Computed values

orthorhombic CsSmZnTe3 (space group Cmcm, #63), (0 0 1) facet, half a plane of CsZnTe termination above Te, from the bulk band edges / r2SCAN+rVV10 (remark: 4f levels left out) / electron affinity χ 3.0 eV
cubic YGaF6 (space group Fm-3m, #225), (1 1 0) facet, 2 F termination above YGaF2, from the bulk band edges / DFT-HSE06 / electron affinity χ 2.8 eV
C2H10CdCl4N2 (space group P21/c), (100) surface, ending in H over 2 H, from the bulk band edges / DFT-HSE06 / electron affinity χ 2.1 eV
tetragonal MnTi2O4 (space group I4_1/a, #88), (0 0 1) facet, 2 O termination above 2 Ti, from the bulk band edges / DFT-HSE06 / electron affinity χ 2.7 eV
monoclinic C8H12Cu2O8P2 (space group P2_1/c, #14), (0 0 1) facet, H (out of H2P) termination above H (out of HO), HO, half a plane of C, O (out of HO), HP (out of H2P) and CH, from the bulk band edges / r2SCAN+rVV10 / electron affinity χ 5.3 eV
rhombohedral sodium indate (NaInO2) (space group R-3m, #166), (10-14) facet, O termination above NaIn, from the bulk band edges / DFT-r2SCAN / electron affinity χ 2.8 eV
SrGe2 (space group Pnma), (001) surface, ending in Sr over 2 Ge, from the bulk band edges / DFT-HSE06 / electron affinity χ 2.4 eV
Ti2VO5 (space group C2/c), (100) surface, ending in VO over O, from the bulk band edges / r2SCAN+U / electron affinity χ 3.3 eV
kotoite-type manganese orthoborate, (0 0 1) facet, Mn termination above 2 O, from the bulk band edges / r2SCAN+U / electron affinity χ 1.6 eV
Rb8ZrMo6O24 (space group C2/m), (010) surface, ending in 2 O over Rb2O2, from the bulk band edges / DFT-HSE06 / electron affinity χ 2.5 eV
half-Heusler ZrRhBi, (1 1 1) facet, Bi termination above Rh, from the bulk band edges / DFT-HSE06 / electron affinity χ 3.4 eV
orthorhombic calcium zirconate (space group Pnma, #62), (0 1 0) facet, O termination above Zr, from the bulk band edges / DFT-HSE06 / electron affinity χ 1.3 eV
hexagonal Rb2Se2 (space group P-62m, #189), (11-20) facet, Rb termination above 2 Rb and 6 Se, from the bulk band edges / DFT-HSE06 / electron affinity χ 1.3 eV
monoclinic Ba4ErRu3O12 (space group Cm, #8), (1 1 -1) facet, BaO3 termination above Ru, from the bulk band edges / DFT-r2SCAN (remark: 4f levels left out) / electron affinity χ 3.4 eV
triclinic CaGe2O5 (space group P-1, #2), (1 0 0) facet, O termination above Ca, from the bulk band edges / DFT-r2SCAN / electron affinity χ 4.2 eV
rhombohedral calcium cyanamide (CaCN2) (space group R-3m, #166), (01-12) facet, N termination above CaC, from the bulk band edges / DFT-r2SCAN / electron affinity χ 0.9 eV